{"compound": "Zr2CdAu", "space_group": "P2_1/m", "method": "PET-OMat-S (machine-learned potential)", "ΔE_f [eV atom⁻¹]": -0.3}
{"compound": "Hf2VS3Se3", "space_group": "Cm", "system": "nanosheet, number of layers: 1", "method": "r2SCAN+D3(BJ)", "remark": "doubtful: it includes the strain energy of another functional's geometry", "ΔE_f [eV atom⁻¹]": -1.3}